t-HfO2 (space group P42/nmc) co-doped with 12.5% Gd and 6.25% Ce on cation sites plus 3.12% compensating V_O per O site, stress-free, one quasi-random Hf26Gd4Ce2O62 cell by HSE06 on r2SCAN+rVV10 geometries (remark: not checked against measurements; the polar phase is strongly distorted; the tetragonal cell is distorted, and is tetragonal only on average; 4f levels left out) -> E_HOMO − E_HOMO(polar Pca2_1 phase), anion-aligned -0.05 eV, lowest unoccupied level relative to that of the polar Pca21 phase, aligned at the anions -0.05 eV